{"compound": "the reaction SiH2Cl2* → SiH2Cl* + Cl* on Si-terminated IrSi(011) (axes b < a < c) precovered with 5.1 F per nm²", "system": "1.57 nm² cell", "method": "optB88-vdW//rev-vdW-DF2", "remark": "the same calculation in rev-vdW-DF2 missed its lab check on clean surfaces' barriers; it may split as it lands; only an estimate, as no saddle converged", "forward activation barrier from the adsorbed reactant [eV]": 0.82}